First-principles data

Q: What does r²SCAN give for Ba₂PbBiO₆ [#225]?
A: The net magnetization is 0.00 μ_B/atom.

Q: What does r²SCAN+U+rVV10 give for K₃Mo₂Cl₁₂ [#3]?
A: The net magnetization is 0.00 μ_B/atom.

Q: What does r²SCAN give for AcTaO4 [Cmc21]?
A: The net magnetization is 0.00 μ_B/atom.

Q: What does r²SCAN give for thulium disulfide [#14] (remark: 4f moments left out)?
A: The net magnetization is 0.00 μ_B/atom.

Q: What does r²SCAN+U give for Ba₂UTiO₆ [#71] (remark: the magnetic order is undecided)?
A: The net magnetization is 0.20 μ_B/atom.

Q: What does HSE06+D3 give for LiCuO₂ [#12]?
A: The net magnetization is 0.00 μ_B/atom.

Task: estimate the r²SCAN result for Lu₂Co₃Si [#194].
Answer: net magnetization 0.00 μ_B/atom

Q: What does r²SCAN+rVV10 give for Rb₂ScSbS₄ [#166]?
A: The net magnetization is 0.00 μ_B/atom.

Task: estimate the r²SCAN result for SrHgSe₂ [#166].
Answer: net magnetization 0.00 μ_B/atom

Task: estimate the PBE result for Sr3Au3Sb4 [I-43d].
Answer: net magnetization 0.00 μ_B/atom

Task: estimate the r²SCAN+U result for zircon-type gadolinium vanadate.
Answer: net magnetization 0.00 μ_B/atom

Task: estimate the PBE result for tetragonal cerium dicarbide [#139].
Answer: net magnetization 0.00 μ_B/atom